Simulation summary

Q: What does PBEsol give for the (10-10) surface of MgLaZn (P-62m, No. 189) (6.4 Å thick film) (remark: doubtful)?
A: The electronic DOS in a window of about ±0.2 eV centered on the Fermi energy is 1.107 states/eV per atom.

Q: What does r²SCAN+D3(BJ) give for the (010) surface of AuAg3 (C2/m, No. 12) (7.2 Å thick film)?
A: The electronic DOS in a window of about ±0.2 eV centered on the Fermi energy is 0.255 states/eV per atom.